r2SCAN+rVV10 run on tetragonal Al(NO₃)₂F in P4bm finished: density = 2.42 g/cm³, energy above competing phases = -23 meV/atom, cohesive energy = 4.39 eV/atom
r2SCAN+rVV10 run on triclinic HgGeMoBr₆ in P-1 finished: volume = 31.1 Å³ per atom